DFT results

[DD-r2SCANH] Al3PAs2 in P3m1: calculated smallest direct gap = 3.292 eV
[r²SCAN] Au2Al2Se3Te in C2, P = 6 GPa: lowest optical phonon at the zone centre (negative if imaginary) = 46.02 cm⁻¹, mean electronic relative permittivity = 9.508, long-wavelength refractive index (mean over directions) = 3.084